Calculated properties

1. cubic GaAs, bismuth incorporated on the gallium sublattice, net magnetization 0 μB (q = +2), 1 μB (q = +1): DD-r2SCAN + one-dimensional multiphonon theory with HSE06 coupling (remark: other routes probably dominate; depends on where the coupling is taken; such values missed their lab check badly, and real capture can be far faster) direct multiphonon hole capture cross-section at 300 K, charge state +1 7.7e-19 cm²
2. isolated Ti adatom on monolayer MoS2 under 3% biaxial tensile strain: rev-vdW-DF2 (remark: the same calculation in r2SCAN+rVV10 missed its lab check on metal adatoms; functionals disagree on its spin) energy change on adsorbing an isolated atom on the surface (negative if bound) -3.174 eV
3. monoclinic HfO2(001) between Ti3AlC(001) electrodes, added Cl atom (bonded to 1 Ti at 2.43 Å and 3 Hf at 2.43 to 2.95 Å; 2.2 Å into the monoclinic HfO2(001) from the electrode's outer plane) at Cl on O's site (2.2 Å into the monoclinic HfO2(001) from the electrode's outer plane) in a stack: PBEsol ΔSCF on r2SCAN geometries (remark: atoms' shifts narrowly missed their lab check; one small model of the interface; the stack's own moments are left out; the oxide's binding energies are probably too high) Cl 2p3/2 XPS peak position in binding energy (E_F = 0, calibrated to one measured peak) 200.35 eV
4. gas-phase dissociative ionization e⁻ + SiCl3(NEtMe) → SiCl3 + NEtMe⁺ (rearranged) + 2 e⁻: CCSD(T)//ωB97X-D3(BJ) (remark: not checked against measurements) 0 K thermochemical threshold energy 9.47 eV
5. MgZn7Se8 [F-43m], iodine incorporated on the selenium sublattice, ordered alloy, 16e Wyckoff site, 4-fold Zn coordination, average bond length 2.47 Å, chemical potentials of the pure elements: r2SCAN with HSE06 band edges (remark: not converged with the cell's size; not checked against measurements) ΔH_f (E_F = E_VBM + E_g/2) 0.76 eV, most stable charge state with the Fermi level at midgap 1 e
6. aqueous Ge(OH)-OGeOH + HCl reaction (Ge–O cleavage, GeO cluster model), associative reaction path, 1 M etchant as a preformed complex, 3 added explicit waters: ωB97M-V/SMD//B3LYP-D4 (remark: this method missed its lab check) electronic energy of intermediate 1 (adduct) referenced to the infinitely separated reactants -97.5 kJ/mol, electronic energy change from the isolated reactants to transition state 2 (hydrogen transfer) -61.4 kJ/mol, relative electronic energy of the second intermediate (adduct, separated reactants set to zero) -75.9 kJ/mol, electronic energy change from the separated reactants to transition state 3 (hydrogen transfer) -60.1 kJ/mol, ΔE(IM3, adduct) relative to separated reactants -82.8 kJ/mol, electronic energy of the fourth transition state relative to the separated reactants (Ge-Cl forms and Ge-O breaks) -61.2 kJ/mol
7. hexagonal MoSe2 (2H, P63/mmc) with 6.25% Sb occupancy of the Se site (2.0×10²¹ Sb atoms/cm³), layered crystal in bulk form, neutral dopant superlattice, r2SCAN+rVV10 cell parameters of the undoped host, SOC excluded: LAK on r2SCAN+rVV10 geometries (remark: the same calculation in HSE06 missed its lab check) calculated band gap change of the undoped host at the same hole concentration in a jellium background 0.002 eV
8. TaN [P-62m], solute Hf atoms, chemical potentials bounded by the elemental phases or spontaneous vacancy formation, competing compounds not considered: r²SCAN (remark: this method missed its lab check; may not be converged with the cell's size; this route is in doubt) Ta-rich equilibrium activation enthalpy of diffusion via V_Ta, with its most stable site as the zero of energy 6.58 eV, equilibrium activation energy for diffusion by the Ta vacancy mechanism, relative to its most stable site (N-rich limit) 3.88 eV
9. the reaction Mo(acac)* + H* → Mo* + Hacac* on Mo(111), Hacac: acetylacetone (enol), acac: acetylacetonate: RPBE//rev-vdW-DF2 (remark: this method puts whole depositions too far uphill) energy change of the surface reaction, each species adsorbed on its own 0.95 eV
10. clean InP(110) surface, etch step *PH2 + *PH → *P + PH3(g) (PH3 forming from PH2 and a neighbouring PH; once the site has reacted with 3 HCl), 1.47 nm² surface cell: RPBE//r2SCAN+rVV10 (remark: not checked against measurements; other bonds change too; the initial surface may have a lower form; the reference surface relaxed to a lower form) ΔE to separated products, best site found 0.39 eV
11. non-crystalline In–Ga–Zn oxide with [In]:[Ga]:[Zn] = 3:1:1, O atom (bonded to 2 In and 1 Zn; to 3 In and 1 Zn without the defect; 1.55 Å from the defect) at interstitial H (charge -1; as a hydroxyl; nearest metals Zn at 2.5 Å, In at 2.6 Å, In at 2.6 Å, Ga at 2.6 Å and In at 2.9 Å): r²SCAN (remark: not checked against measurements; a learned potential made the glass; metals trap two of the electrons, and in HSE06 such forms are almost never as stable as charge +1; includes a lasting rearrangement of the glass; without the cell's charged background, about 0.2 eV higher per unit of positive charge; with the core hole its sign may differ) initial-state O 1s core-level shift (CLS) from the mean O binding energy in the defect-free film 0.12 eV, ΔE_B(O 1s, initial state) with respect to the same site in the defect-free cell 0.23 eV
12. short-circuited Mo(110)/Hf0.5Zr0.5O2(001)/Mo(110) capacitor with a polar Pca2_1 film, 8 cation planes thick, ordered alloy, bcc Mo strained to fit the film, abrupt single-domain model, polarization counted from cubic fluorite, with Sr in place of all the outermost cations and 1 O removed for each outermost cation at its top interface, polarized away from the top interface: HSE06 band edges on the r2SCAN+rVV10 line-up (remark: this method missed its lab check) electron injection barrier at the electrode from which the polarization points away 2.65 eV, n-type Schottky barrier with polarisation pointing towards the interface 1.94 eV, hole Schottky barrier height with polarization pointing away from the interface 3.12 eV, hole barrier height for polarization directed toward the interface 3.83 eV